Computed values

Within revPBE, Al₅P₄As (I4̄) is found to have a computed bandgap of 1.65 eV.
Hf_{Ti} in Ti₂AuCuSi₄ (P4̄m2) (1 of 8 replaced) was studied in PBE, where its N(E) within ~0.4 eV of EF equals 0.431 states/eV per atom.